DFT results

Compound  Space group  System  Method  Remark  Result  observed
W2Se3Te  C2/m, monoclinic  freestanding sheet, 1 ML  PBE+D3(BJ)  -  formation energy -0.30 eV per atom  -
Si7C  P-43m  B substituting for Si (next to 1 C), 1 in 28  PBE+D3(BJ)  doubtful  density of states within about 0.4 eV of the Fermi level 0.162 states/eV per atom  -
CdCl2-type nickel chloride  -  freestanding sheet, 4 layers thick  rev-vdW-DF2  -  cleavage energy 0.25 J/m²  -
HfZr4N5  C2/m, monoclinic  neutral point defect V_{Zr} (site 1 of 2), 30-atom simulation cell, with respect to the elemental phases  vdW-DF-cx  doubtful: it includes the strain energy of another functional's geometry  formation energy 3.20 eV  -
HfC (hafnium carbide)  P63/mmc, hexagonal  -  PBE  -  density of states within about 0.2 eV of the Fermi level 0.087 states/eV per atom  -
rock-salt sodium bromide  Fm-3m, cubic  -  PBE  -  computed band gap 4.08 eV  band gap = 7.4 eV
alpha-germanium(001) surface  -  7.2 Å layer with hydrogen surface passivation  r2SCAN  -  ionization potential 5.11 eV  -
Si3Ge  Fmm2, orthorhombic  -  PET-MAD-S 1.6 (machine-learned potential)  -  volume 21.9 Å³ per atom  -
β-tin silicon  I41/amd, tetragonal  point defect In_{Si}, sublattice concentration 1/48  r2SCAN  -  density of states within about 0.4 eV of the Fermi level 0.351 states/eV per atom  -
InGaAlAs3  Imm2  (100) surface, 6.2 Å film  PBE  doubtful: it includes the strain energy of another functional's geometry  surface energy 0.63 J/m²  -
ScBiSSeTe  -  neutral point defect Se_{S} (next to 2 Bi and 4 Sc) in a sheet, 20-atom simulation cell, with respect to the elemental phases  PET-OMAD-S (machine-learned potential)  -  formation energy 0.25 eV  -
NbN  -  (10-10) film, about 8 Å thick  PBE  -  lattice constant a 2.983 Å; lattice constant b 5.570 Å; mean distance to the nearest neighbour 2.157 Å; height between the outermost atoms 6.457 Å  -